formula  system  method  remark  result
hydroxylated monoclinic HfO2(001), with 7.6 bridging OH per nm², after adding 7.6 HF per nm²  one impact of a neutral 50 eV Ar atom, incident along the normal, aimed at a point 0.1 Å from the highest Hf atom, on a line that passes 0.70 Å from F at the top and 1.99 Å from H at the top, slab at 0 K, depths below the host's highest atom, negative above it  r2SCAN molecular dynamics  the total energy wasn't well conserved; one trajectory, not a mean  gain in potential energy (at 0.8 fs) -0.02 eV; gain in potential energy (at 5 fs) 0.11 eV; gain in potential energy (at 9.2 fs) 1.74 eV; gain in potential energy (at 13.4 fs) 9.57 eV; gain in potential energy (at 16.1 fs) 13.93 eV; gain in potential energy (at 19.1 fs) 11.75 eV
initially bare Si(100), with buckled dimers (p(2×2)), after adding 13.5 F per nm²  one impact of a neutral 15 eV Ar atom, incident along the normal, aimed at a point 0.1 Å from the middle of the widest gap between the top atoms, on a line that passes 1.44 Å from F 0.5 Å below the top and 0.89 Å from Si 3.5 Å below the top, slab at 0 K, depths below the host's highest atom, negative above it  r2SCAN molecular dynamics  one trajectory, not a mean  gain in potential energy (at 51.2 fs) 3.51 eV; gain in potential energy (at 62.1 fs) 8.09 eV; gain in potential energy (at 67.8 fs) 10.00 eV; gain in potential energy (at 94.8 fs) 10.60 eV; gain in potential energy (at 184.8 fs) 5.79 eV; gain in potential energy (at 247.8 fs) 4.65 eV